Calculated properties

| Crystal | Symmetry | Case | Theory | Remark | Result |
|---|---|---|---|---|---|
| LiPd2Sn | Fm-3m | neutral Sn-on-Li antisite, 32-atom cell | DFT (PBEsol) | - | electronic density of states near the Fermi level (within about 0.4 eV) 0.387 states/eV per atom |
| tetragonal TaHfB2 | P4/mmm, No. 123 | Cl_B (next to 4 Hf and 2 Ta), 1 in 16 | DFT (r2SCAN) | - | electronic density of states near the Fermi level (within about 0.4 eV) 0.266 states/eV per atom |
| cubic Hf4CN3 | Pm-3m, No. 221 | V_Hf (q = 0) (next to 6 N), 32-atom cell | DFT (PBEsol) | - | electronic density of states near the Fermi level (within about 0.4 eV) 0.222 states/eV per atom |
| trigonal NiPdCo | P-3m1, No. 164 | Zn_Co, 25% Zn | DFT (PBE) | - | electronic density of states near the Fermi level (within about 0.4 eV) 1.179 states/eV per atom; spin polarization ratio near the Fermi energy -60.84 %; M_tot per cell 8.526 μ_B; largest on-site spin moment 1.869 μ_B |
| orthorhombic MoZrHf6N4 | Imm2, No. 44 | - | LAK | - | electronic density of states near the Fermi level (within about 0.4 eV) 0.439 states/eV per atom |
| rhombohedral Si7C4Ge3 | R3m, No. 160 | P_C (site 4 of 4), 25% P | DFT (LDA) | - | electronic density of states near the Fermi level (within about 0.4 eV) 0.241 states/eV per atom |
| trigonal ZrHfN2 | P-3m1, No. 164 | V_N (q = 0) (next to 6 Hf), 32-atom cell | LAK | - | electronic density of states near the Fermi level (within about 0.4 eV) 0.288 states/eV per atom |
| InGaSb2 | Cm | - | DFT (r2SCAN) | - | electronic density of states near the Fermi level (within about 0.4 eV) 0.382 states/eV per atom |
| In3Sb | Pmm2 | - | DFT (LDA) | - | electronic density of states near the Fermi level (within about 0.4 eV) 0.428 states/eV per atom |
| hexagonal VNbN2 | P-6m2, No. 187 | Zr_Nb, 11.1% Zr | DFT (PBE) | doubtful | electronic density of states near the Fermi level (within about 0.4 eV) 0.239 states/eV per atom |
| orthorhombic NiCo4Fe5 | Cmmm, No. 65 | - | WC | - | electronic density of states near the Fermi level (within about 0.4 eV) 0.917 states/eV per atom; spin polarization ratio near the Fermi energy -63.41 %; largest on-site spin moment 2.715 μ_B |
| NbW2C2N | P3m1 | neutral W vacancy (next to 3 C and 3 N), 24-atom cell | DFT (PBEsol) | - | electronic density of states near the Fermi level (within about 0.4 eV) 0.364 states/eV per atom |
| monoclinic CuAuNi2Fe2 | Pm, No. 6 | V_Au (q = 0), 36-atom cell | DFT (PBE) | - | electronic density of states near the Fermi level (within about 0.4 eV) 0.901 states/eV per atom; spin polarization ratio near the Fermi energy -59.55 %; largest on-site spin moment 2.750 μ_B |
| IrO2 | P42/mnm | - | DFT (LDA) | - | electronic density of states near the Fermi level (within about 0.4 eV) 0.466 states/eV per atom |
| monoclinic Ni2CoRu | Cm, No. 8 | - | AM05 | - | electronic density of states near the Fermi level (within about 0.4 eV) 1.480 states/eV per atom; spin polarization ratio near the Fermi energy -23.83 %; largest on-site spin moment 1.356 μ_B |
| Hf2CN | Pm | V substituting for Hf (site 1 of 6), 8.33% V | DFT (PBE) | - | electronic density of states near the Fermi level (within about 0.4 eV) 0.281 states/eV per atom |
| HfTaNb2N4 | Pmm2 | neutral Hf vacancy, 32-atom cell | DFT (PBEsol) | - | electronic density of states near the Fermi level (within about 0.4 eV) 0.300 states/eV per atom |
| hexagonal WTaS2Se2 | P-6m2, No. 187 | Sb_Se, 1 in 8 | rev-vdW-DF2 | doubtful | electronic density of states near the Fermi level (within about 0.4 eV) 0.491 states/eV per atom |
| orthorhombic ZnSn2MgO4 | Cmmm, No. 65 | - | DFT (r2SCAN) | - | electronic density of states near the Fermi level (within about 0.4 eV) 0.127 states/eV per atom |
| orthorhombic SnGe3 | Fmm2, No. 42 | - | DFT (PBEsol) | - | electronic density of states near the Fermi level (within about 0.4 eV) 0.110 states/eV per atom; Hill shear modulus 26.88 GPa; Hill Young's modulus E_H 69.12 GPa; Poisson's ratio ν_H in the Hill approximation 0.285; Vickers hardness H_V from an empirical formula 4.060 GPa; polycrystalline longitudinal sound velocity 4.171 km s⁻¹ |
| orthorhombic W3GeSi5 | Imm2, No. 44 | As_Si (next to 5 Si and 5 W), 1 in 15 | DFT (PBE) | - | electronic density of states near the Fermi level (within about 0.4 eV) 0.192 states/eV per atom |
| trigonal TaWSe3Te | P3m1, No. 156 | V_Te (q = 0), 24-atom cell | vdW-DF-cx | - | electronic density of states near the Fermi level (within about 0.4 eV) 0.358 states/eV per atom |
| tetragonal Ru4NbTaTi2 | P4/mmm, No. 123 | - | DFT (PBE) | - | electronic density of states near the Fermi level (within about 0.4 eV) 0.830 states/eV per atom |
| trigonal Si4Ge3Sn | P3m1, No. 156 | - | DFT (r2SCAN) | - | electronic density of states near the Fermi level (within about 0.4 eV) 0.080 states/eV per atom |